DFT results

r²SCAN ΔSCF predicts that an O atom (neighbours Zn at 1.85 Å (which has 3 O), Ga at 1.92 Å (4 O), Zn at 2.14 Å (4 O), In at 2.41 Å (6 O); 1.92 Å from the defect) at an O vacancy (charge +2; the missing O was bonded to 1 Ga and 2 Zn; nearest metals Zn at 2.0 Å, Zn at 2.0 Å, Ga at 2.6 Å, Ga at 2.9 Å and In at 3.7 Å) in amorphous-phase InGaZnO₄ (remark: not checked against measurements; a learned potential made the glass; includes a lasting rearrangement of the glass; without the cell's charged background, about 0.2 eV higher per unit of positive charge) has an EB(O 1s) − ⟨EB(O 1s, defect-free film)⟩ of 0.25 eV.